First-principles data

* NiO2 [P6_3mc], -1.5% biaxial strain parallel to (0001): r²SCAN+D3(BJ) strain energy 6.574 meV/atom, mean in-plane normal stress in the tension-positive convention -7.302 GPa
* In3Pd2Ni [P-3m1]: HSE06 wavenumber of the lowest-lying optical phonon at the Brillouin zone centre (negative if imaginary) 60.73 cm⁻¹
* TiAg2BeS4 [I-42m]: PET-OMat-S (machine-learned potential) volume per atom 20.5 Å^3/atom
* Au3YP [P4mm]: r²SCAN c-axis resistivity–mean free path product 17.15 10⁻¹⁶ Ω m²